Computed values

monoclinic HfO<sub>2</sub>, C<sub>O</sub>–F<sub>i</sub> complex, charge 0, spin 1/2, on the O site with 3 Hf at a mean 2.08 Å, about C1 symmetry, nucleus: Hf with 7 O at 2.04 to 2.22 Å, 3.29 Å from the atom with the most spin
functional: PBEsol on HSE06 geometries
remark: a lower, rearranged state exists; the isotropic part lacks core polarization
¹⁷⁷Hf Fermi contact hyperfine interaction: 37.2 MHz
¹⁷⁷Hf anisotropic hyperfine parameter b (A∥ = a + 2b): 2.19 MHz

ordered Hf<sub>0.5</sub>Zr<sub>0.5</sub>O<sub>2</sub> in Pc, No. 7, V<sub>Hf</sub>, polar orthorhombic phase, Hf and Zr in alternate (001) planes, charge -3, spin 1/2, about C1 symmetry, nucleus: Hf with 7 O at 2.04 to 2.26 Å, 3.21 Å from the atom with the most spin
functional: DD-PBE0 on HSE06 geometries
remark: this charge is never the stable one; the isotropic part lacks core polarization
¹⁷⁷Hf Fermi contact hyperfine interaction: -2.86 MHz
¹⁷⁷Hf anisotropic hyperfine parameter b (A∥ = a + 2b): -0.13 MHz